Simulation summary

- Sn2ZrHfSe8, two-dimensional structure: MS2 (remark: doubtful: it includes the strain energy of another functional's geometry) energy of mixing from ZrSnSe4 and HfSnSe4 as such sheets 0.038 meV/atom